Calculated properties

HSE06 on r2SCAN geometries gives a Ga atom (bonded to 4 O at 1.84 to 1.86 Å) (the higher in coupling of 2 such) in Ga₂O₃ in the amorphous state (defect-free quenched configuration #8) (remark: such values missed their lab check; a learned potential made the glass) a C_Q(⁷¹Ga) of 6.9 MHz. DFT (r2SCAN) predicts that a Ga atom (bonded to 4 O at 1.81 to 1.90 Å) (the lower in coupling of 2 such) in amorphous oxide of Ga and Zn in the atomic ratio 2:1 (defect-free quenched configuration #8) (remark: such values missed their lab check; a learned potential made the glass) has a C_Q(⁷¹Ga) of -9.1 MHz and a quadrupole asymmetry parameter η of 0.77. HSE06 on r2SCAN geometries predicts that a Ga atom (bonded to 4 O; 3.49 Å from the defect) at an O vacancy (charge 0; the missing O was bonded to 3 Ga; nearest metals Ga at 1.4 Å, Ga at 1.8 Å, Ga at 2.2 Å, Ga at 3.4 Å and Ga at 3.4 Å) in amorphous In-Ga oxide (In:Ga = 1:5) (remark: such values missed their lab check; a learned potential made the glass) has a C_Q(⁷¹Ga) of 20.2 MHz. DFT (r2SCAN) predicts that a Ga atom (bonded to 5 O at 1.89 to 2.12 Å) in amorphous In-Ga oxide (In:Ga = 1:2) (defect-free, quenched sample 5) (remark: such values missed their lab check; a learned potential made the glass) has a C_Q(⁷¹Ga) of -21.8 MHz and a quadrupole asymmetry parameter η of 0.46. HSE06 on r2SCAN geometries predicts that a Ga atom (bonded to 5 O; 3.82 Å from the defect) at an O vacancy holding one H (charge +1; as H on metal; the missing O was bonded to 1 In and 3 Ga; nearest metals Ga at 1.9 Å, Ga at 2.1 Å, Ga at 2.5 Å, In at 2.5 Å and Ga at 3.2 Å) in amorphous multicomponent oxide with In, Ga and Zn cations in a mole ratio of 1:4:1 (remark: such values missed their lab check; a learned potential made the glass) has a C_Q(⁷¹Ga) of 28.9 MHz. HSE06 on r2SCAN geometries gives a Ga atom (bonded to 4 O; 3.37 Å from the defect) at an O vacancy holding two H (charge 0; as two H on metals; the missing O was bonded to 3 Ga; nearest metals Ga at 1.8 Å, Ga at 2.1 Å, Ga at 2.2 Å, Ga at 3.1 Å and Zn at 3.4 Å) in amorphous Ga-Zn oxide (Ga:Zn = 5:1) (remark: such values missed their lab check; a learned potential made the glass) a C_Q(⁷¹Ga) of 7.7 MHz.